Simulation summary

compound  case  method  remark  barrier to the wall stepping through the defect in the more favorable direction [eV]  barrier to the wall stepping through the defect in the less favourable direction [eV]  ΔE<sub>barrier</sub> for the DW to pass the defect, overall, easier direction [eV]  overall DW propagation barrier across the defect site (harder direction) [eV]  ΔE‡ for motion of the undefected domain wall, same area of wall [eV]
B_Ga at the 180° (11-20) domain wall in wurtzite GaN  armchair inversion domain boundary, supercell charge 0, wall cross-section 114 Å² per defect, wall advancing without bending  HSE06 on r2SCAN+rVV10 geometries  not checked against measurements  2.225  2.225  2.539  2.539  2.262